Computed values

NaYTl₂Cl₆ [R3̄, no. 148] / PBEsol / lowest optical phonon at the zone centre (negative if imaginary): 31.35 cm⁻¹
Hf₂NbZr₃GeSi₂ [Amm2, no. 38] / r2SCAN / mean distance from Nb to its 11 nearest neighbours: 3.033 Å
Rb2PoCl6 [I4/m], (101) surface, 6.0 Å film / PBEsol / computed band gap: 3.38 eV
Ba2SrSeO6 [Fm-3m], P substituting for O, 1 in 24 / PBEsol / net spin moment of the cell: 1 μB / largest spin moment on one atom: 0.286 μB
CoAl₅ [I4/mcm, no. 140], neutral Co self-interstitial, Al-rich environment, 24 atoms per supercell / r2SCAN+rVV10 / defect formation energy: 0.93 eV
CoAuIn [P3m1, no. 156], (112̄0) facet, 4.4 Å thick / HSEsol / computed band gap: 0.00 eV
Ca₂Li₈AsP₃ [Pm, no. 6] / HSE06 (remark: doubtful: it includes the strain energy of another functional's geometry) / energy of mixing from CaLi4P2 and CaLi4As2 in the R-3m structure: 2.010 meV/atom
BiSb₂Te₄ [R3̄m, no. 166] / LDA / volume: 31.3 Å³/atom
In₂Ga₂N₃As [Cm, no. 8], (010) facet, 8.5 Å thick / HSE06 / computed band gap: 0.87 eV
CdZn₃Se₃Te [R3m, no. 160] / PBEsol / mean electron mass: 0.08 m_e
KTlCl₂ [R3m, no. 160], (112̄0) facet, 10.8 Å thick / BLYP / computed smallest direct gap: 3.793 eV
Sr₂MgAu₄Ge₃ [P4̄m2, no. 115], neutral Mg-on-Au antisite (site 3 of 3), supercell of 30 atoms / r2SCAN / mean outward shift of the defect site's first shell of neighbours: 0.117 Å / largest shift of a host atom: 0.229 Å